DFT results

## gallium mononitride (GaN), v_Ga-Fe_Ga associate, charge -2, spin 3, about C1 symmetry, nucleus: Fe with 4 N at 1.84 to 2.00 Å, part of the defect and with the most spin
DD-PBE0 on HSE06 geometries results
remark: transition-metal guests' couplings missed their lab check; the orbital term is left out, and may be large
isotropic ⁵⁷Fe hyperfine coupling constant A_iso: -10.7 MHz
axial component T of the ⁵⁷Fe hyperfine tensor (A∥ = a_iso + 2T): -0.40 MHz

## diamond cubic Si (Fd-3m), In on Si's site next to interstitial Fe, charge 0, spin 3/2, about C2v symmetry, nucleus: Fe with 9 Si at 2.42 to 2.81 Å and 1 In at 2.74 Å, part of the defect and with the most spin
PBEsol on HSE06 geometries results
remark: transition-metal guests' couplings missed their lab check; the orbital term is left out, and may be large
isotropic ⁵⁷Fe hyperfine coupling constant A_iso: -9.53 MHz
axial component T of the ⁵⁷Fe hyperfine tensor (A∥ = a_iso + 2T): -1.29 MHz

## alpha-aluminum(III) oxide, Fe_Al center, charge 0, spin 5/2, about C3 symmetry, nucleus: Fe with 6 O at 1.92 to 2.07 Å, part of the defect and with the most spin
DD-PBE0 on HSE06 geometries results
remark: transition-metal guests' couplings missed their lab check; the orbital term is left out, and may be large
isotropic ⁵⁷Fe hyperfine coupling constant A_iso: -21.7 MHz
axial component T of the ⁵⁷Fe hyperfine tensor (A∥ = a_iso + 2T): -0.09 MHz